DFT results

DFT-PBEsol run on orthorhombic Ti3Ru3IrPt2Sn3 (space group Imm2), +2.25% strain applied along the [100] axis (remark: doubtful: the average over energy may be far from the value at the Fermi level itself, and can even change the other way) finished: near-Fermi-level density of states (DOS, window half-width ≈ 0.4 eV) = 0.402 states/eV per atom